Computed values

crystal  case  theory  remark  most stable defect charge state with the Fermi energy at the amorphous In3GaZn2O8 valence-band edge [e]  stable defect charge for the Fermi level at the bottom of the conduction band of amorphous In3GaZn2O8 [e]
substitutional zinc (Zn_Al) near the interface in an amorphous Al2O3-on-In3GaZn2O8 stack, both layers amorphous  4-coordinated site (all O) in amorphous Al2O3, 0.3 Å away from interface 1  r2SCAN  one site in one model; shallow levels aren't counted  0.00  -1
chlorine interstitial close to the amorphous HfO2/amorphous In3GaZn2O8 interface  0.3 Å deep in a-In3GaZn2O8 from interface 2, 1 O + 1 Zn bonded in charge state +1, 2 Hf + 1 Zn bonded in charge state -1  HISS  one site in one model; shallow levels aren't counted; includes a wider rearrangement of the stack; the defect moves or rebonds away from this site  1  -1